According to r2SCAN+rVV10, a neutral missing Sb atom in tetragonal Au$_{5}$AgSb in P4/mmm (28-atom simulation cell, with respect to the elemental phases) has a formation energy of 1.03 eV.
According to HISS+SOC, a thin (11$\bar{2}$0)-oriented layer of BaCdOS (~8 Å thick, indexed on the ordered crystal's axes, outermost Ba replaced by Ca) has a calculated smallest direct gap of 3.817 eV.
According to r2SCAN meta-GGA, neutral Mg on the Ir site in tetragonal Mg$_{3}$ZrIr$_{4}$ in P4/mmm (32 atoms per supercell) has a largest shift of a host atom of 0.101 Å.
According to r2SCAN meta-GGA, a neutral Br interstitial in LiBrF4 in I-4 (48-atom cell) (remark: doubtful) has a net spin moment of the cell of 0.333 μB and a largest spin moment on one atom of 0.185 μB.
At the HSE12s level, PbSnTe2 in P4/mmm shows a calculated band gap of 0.33 eV.
According to r2SCAN meta-GGA, the (100) surface of tetragonal HfZr$_{2}$Ga$_{2}$ in P4/mbm (3.6 Å thick film) has a mean distance to the nearest neighbour of 2.774 Å, a distance between the film's outermost nuclei of 2.109 Å and a shortest distance between two atoms of 2.660 Å.
According to PET-MAD-S 1.6 (machine-learned potential), the (010) surface of monoclinic MgIrP in P2$_{1}$/c (10.3 Å thick film) has a surface energy of 1.46 J/m2.
At the HSE06 hybrid DFT level, Se incorporated on the Te sublattice in orthorhombic La$_{5}$Co$_{2}$Te in Fmmm (sublattice concentration 1/4) shows a substitution energy of -0.21 eV.
At the r2SCAN meta-GGA level, BaZn2O3 in Immm shows a calculated widest gap near the Fermi level of 2.107 eV and a calculated gap between filled and empty levels of 2.107 eV.
According to GGA-PBEsol, a neutral Sn vacancy in PbSn2S2Se in P21 (24-atom cell, from the pure elements) (remark: doubtful: the cell, or its vacuum, may be too small for this result) has a formation energy of 1.06 eV.
At the r2SCAN meta-GGA level, neutral Al on the Co site in hexagonal Sc$_{2}$CoAl$_{3}$ in P6$_{3}$/mmc (36 atoms per supercell) shows a mean outward shift of the defect site's first shell of neighbours of 0.119 Å and a largest shift of a host atom of 0.122 Å.
According to r2SCAN meta-GGA, triclinic Ca$_{3}$MgNb$_{2}$N$_{6}$ in P1 has a density of 3.855 g/cm³, a mean distance to the nearest neighbour of 2.060 Å, a lattice constant a of 6.012 Å, a lattice constant b of 6.112 Å, a lattice constant c of 6.195 Å and a mean distance from Ca to its 5 nearest neighbours of 2.405 Å.
At the GGA-PBEsol level, F incorporated on the O sublattice (site 3 of 3) in monoclinic gadolinium pyrogermanate in C2/m (sublattice concentration 1/21) (remark: doubtful) shows a net spin moment of the cell of 41.42 μB and a largest spin moment on one atom of 6.816 μB.
At the HSE06 hybrid DFT level, a neutral O interstitial in Ga4Al4N7As in Cm (32-atom cell) shows a density of states within about 0.4 eV of the Fermi level of 0.000 states/eV per atom.
According to GGA-PBEsol, the (101) surface of tetragonal Nb$_{4}$WGe$_{3}$ in I4/mcm (11.4 Å thick film) has a surface energy of 2.16 J/m2.
According to BEEF-vdW, the (010) surface of monoclinic Ni$_{3}$Sb$_{2}$As$_{2}$ in P2$_{1}$/c (6.4 Å thick film) has a work function of 4.90 eV.